DFT results

- CuAg8 in I4/mmm: r²SCAN bulk modulus 107 GPa
- Sr2MgPt4Si3 in P-4m2: r²SCAN colour CIELAB (L*) 78, colour CIELAB (a*) 2, colour CIELAB (b*) 3, colour CIELAB (C*) 4
- Hf6Ni2S in C2/m: r²SCAN states at the Fermi level per eV per atom of its element (Hf 5d) 0.81, states at the Fermi level per eV per atom of its element (Ni 3d) 0.40, states at the Fermi level per eV per atom of its element (S 3p) 0.079
- Ti3InN in C2/m: r²SCAN mean interband ε2 from 800 to 2500 nm 35
- K4BaP2S8 in Ibam: r²SCAN+rVV10 electron effective mass 2.90 electron masses
- NaMnInCl6 in P42nm: r²SCAN+U+rVV10 shifted to the HSE06 gap onset of direct absorption at 1 per μm 4.25 eV, calculated onset above band gap 0.26 eV, onset of direct absorption at 10 per μm 4.60 eV, direct absorption at 589 nm 0.00 per μm, efficiency of an ideal solar cell 0.5 μm thick by direct absorption 0.0 %
- CuZnS2 in P-4m2: r²SCAN nearest neighbours (Cu–S) 2.26 Å, nearest neighbours (Zn–S) 2.31 Å
- Ag4ZnSn in P4/mmm: r²SCAN states at Fermi level with spin-orbit coupling 0.25 per eV per atom
- ThNCl in P4/nmm: r²SCAN distance to the next valence band 0.51 eV
- MgFeCrO4 in P4122: HSE calculated band gap 3.17 eV
- ordered Hf0.5Zr1.5Cu in P4/mmm: r²SCAN field gradient Vzz (Hf) 1.98 ×10²¹ V/m², field gradient's asymmetry (Hf) 0.00, quadrupole coupling size (Hf) 161 MHz, highest NQR line (Hf) 34.5 MHz, field gradient Vzz (Cu) -1.19 ×10²¹ V/m², field gradient's asymmetry (Cu) 0.00
- Sr7CaMn3Ti5O24 in Cm: r²SCAN+U shifted to the HSE06 gap calculated onset above band gap 0.44 eV, onset of direct absorption at 10 per μm 2.98 eV, direct absorption at 589 nm 0.00 per μm, efficiency of an ideal solar cell 0.5 μm thick by direct absorption 10.7 %
- KTi6S8 in P-3: r²SCAN permittivity at 633 nm (ε1) -0.33, permittivity at 633 nm (ε2) 9.5
- α-Bi2Sn2O7 in Cc: r²SCAN nearest neighbours (Sn–O) 2.03 Å, nearest neighbours (Bi–O) 2.22 Å
- Ba3RhAu2 in Pnma: r²SCAN mean Bader basin volume (Ba) 30.4 Å³, mean Bader basin volume (Rh) 27.2 Å³, mean Bader basin volume (Au) 38.1 Å³
- CePdAl in P-62m: r²SCAN interband ε2 (0.5 eV) 71, interband ε2 (0.75 eV) 45, interband ε2 (1 eV) 33, interband ε2 (1.25 eV) 31, interband ε2 (1.5 eV) 27, interband ε2 (2 eV) 19
- NiRu4Al5 in P4/mmm: r²SCAN states at the Fermi level 0.65 per eV per atom
- CoSbP in Pbca: r²SCAN distance to the next valence band 0.11 eV
- Ba3Mn2S7 in I4/mmm: r²SCAN + spin-orbit coupling magnetic anisotropy constant -0.21 MJ/m³, magnetic anisotropy energy -0.18 meV per magnetic atom, spin magnetisation 0.26 T
- Ag3In2Sn2 in C2/m: r²SCAN reflectance (450 nm) 70 %, reflectance (550 nm) 73 %, reflectance (633 nm) 75 %, reflectance (650 nm) 76 %
- C7H8AuBrN2 in P-1: r²SCAN+rVV10 bulk over shear modulus 1.88, longitudinal sound speed 2.61 km/s, transverse sound speed 1.45 km/s, mean sound speed 1.62 km/s, Debye temperature 216 K, minimum lattice thermal conductivity 0.62 W/(m K)
- WMo3Te2Se6 in P-6m2: r²SCAN+rVV10 bulk over shear modulus 1.39, longitudinal sound speed 3.51 km/s, transverse sound speed 2.13 km/s, mean sound speed 2.35 km/s, Debye temperature 251 K, minimum lattice thermal conductivity 0.55 W/(m K)
- TlCoF3 in Pm-3m: r²SCAN+U electron density of states mass 15 m_e, effective density of conduction states at 300 K 1.4e+21 per cm³, distance to the next conduction band of its spin 0.05 eV, hole mass 8.1 m_e, hole density of states mass 15 m_e, effective density of valence states at 300 K 1.4e+21 per cm³
- Ca2PdSi2 in P4/mbm: r²SCAN mean interband ε2 from 800 to 2500 nm 15
- GdNiGe in Pnma: r²SCAN quadrupole coupling size (Ni) 12.0 MHz, highest NQR line (Ni) 6.68 MHz, field gradient Vzz (Ge) 6.15 ×10²¹ V/m², field gradient's asymmetry (Ge) 0.24, quadrupole coupling size (Ge) 29.2 MHz, highest NQR line (Ge) 4.84 MHz
- Ga2GeSb in I-42d: r²SCAN+rVV10 formation energy -0.01 eV per atom
- Sr3YSn6 in R-3c: r²SCAN states at the Fermi level 0.52 per eV per atom
- K2DyBiSe4 in P2/m: r²SCAN+rVV10 (remark: 4f levels left out) energy above hull 1 meV/atom, density 5.44 g/cm³, formation energy with spin-orbit coupling -1.456 eV/atom
- PbCrO(BO3) in Pnma: r²SCAN+U electrons per atom (filled shells, Pb 6s) 1.7, band centre from the valence band top (filled shells, Pb 6s) -6.34 eV, electrons per atom (filled shells, Pb 6p) 1.0, band centre from the valence band top (filled shells, Pb 6p) -3.65 eV, electrons per atom (filled shells, Cr 3d) 4.1, band centre from the valence band top (filled shells, Cr 3d) -2.44 eV
- YAcCu2Ge2 in P-3m1: r²SCAN width of hyperbolic range 0.00 eV, mean interband ε2 from 800 to 2500 nm 23
- CsNaTl2Cl4 in Imma: r²SCAN+rVV10 mean Bader basin volume (Cs) 35.9 Å³, mean Bader basin volume (Na) 10.9 Å³, mean Bader basin volume (Tl) 33.4 Å³, mean Bader basin volume (Cl) 36.2 Å³
- Ta4GaSiC2 in P-6m2: r²SCAN bulk modulus 220 GPa